{"formula": "NaPt2Se3", "sg": "P6_3mc", "case": "Br_Se center (site 2 of 2), 1/12 substitution", "xc": "PET-OMat-S (machine-learned potential)", "energy of substitution [eV]": 0.6}
{"formula": "RhBi", "case": "thin (10-10)-oriented layer, ~7 Å thick", "xc": "DFT-PBE", "vacuum work function [eV]": 4.3}
{"formula": "As2S3", "sg": "P-1", "case": "sheet, 1 layer", "xc": "PBEsol+D3(BJ)", "remark": "doubtful", "effective mass of electrons [m0]": 0.66}
{"formula": "CsCuCl2Br", "sg": "Cmcm", "case": "(100) surface, 14.5 Å film", "xc": "DFT-PBEsol", "net spin moment [μB/atom]": 0.2}
{"formula": "Ti3PdSi4", "sg": "Pm", "xc": "MACE-MPA-0 (machine-learned potential)", "isotropic shear modulus μ (Hill approximation) [GPa]": 46.44, "Young's modulus E in the Hill approximation [GPa]": 123.7, "Poisson's ratio νH in the Hill approximation": 0.332}
{"formula": "AlN (aluminum nitride)", "case": "thin (110)-oriented layer, around 11 angstroms thick, outermost aluminum swapped out for gallium", "xc": "DFT-r2SCAN", "EA [eV]": 3.3}
{"formula": "FeNiB2", "sg": "I-4m2", "case": "O_i^{0} center, 32-atom simulation cell", "xc": "DFT-r2SCAN", "near-Fermi-level density of states (DOS, window half-width ≈ 0.4 eV) [states/eV per atom]": 0.413, "spin polarisation in the vicinity of the Fermi level [%]": -10.03, "net magnetic moment of the simulation cell (spin only) [μ_B]": 11.08, "maximum site-projected spin moment [μ_B]": 1.544}
{"formula": "CrBr2 (chromium(II) bromide)", "sg": "C2/m", "case": "free-standing 2D crystal, number of layers: 4", "xc": "r²SCAN+rVV10", "remark": "not the ground state", "maximum site-projected spin moment [μ_B]": 3.553}